DFT results

crystal, space group, system, functional, remark, "largest eigenvalue of κ_lat (r2SCAN+U, phonon BTE, T = 300 K) [W/(m·K)]", "average κL at 300 K without isotope scattering (r2SCAN+U, phonon BTE) [W/(m·K)]", "a-axis lattice thermal conductivity κ_lat at 300 K (r2SCAN+U, phonon BTE) [W/(m·K)]", "lattice thermal conductivity along the b axis at 300 K (BTE, r2SCAN+U) [W/(m·K)]", c-axis lattice thermal conductivity at 300 K from the Boltzmann transport equation with r2SCAN+U [W/(m·K)]
double perovskite Ba₂NiWO₆, -, temperature: 300, r2SCAN+U, without scattering by spins, 6.19, 6.26, 6.19, 6.19, 6.19
Gd₃CuO₆, "P-1, triclinic", temperature: 300, r2SCAN+U, without scattering by spins, 4.01, 3.55, 3.71, 3.92, 3.04
MnCr₂O₈, "Pnnm, orthorhombic", temperature: 300, r2SCAN+U, without scattering by spins, 8.70, 6.00, 5.85, 3.40, 8.70
MnVO₄, "Pnma, orthorhombic", temperature: 300, r2SCAN+U, without scattering by spins, 5.08, 4.87, 5.05, 4.44, 5.08